According to r2SCAN, the recoil ejection of F from the surface of Si(100)-(2×1) surface with all dimers doubly occupied by F (one per dimer atom) (outermost F atom with 1 F-Si bond to the surface, recoil along the outward surface normal, 1.18 nm² cell, 0 K) has a length of its F-Si bond to the surface (before the kick) of 1.61 Å and a Bader charge of the kicked F (before the kick) of -0.85 e.